compound & space group & system & method & computed E_gap [eV] \\
\hline
MoW & No. 38 & (010) surface plane, 8.9 Å film & AM05 & 0.00 \\
CSn & No. 166 & (11-20) surface plane, 7.1 Å film & DFT-r2SCAN & 0.00 \\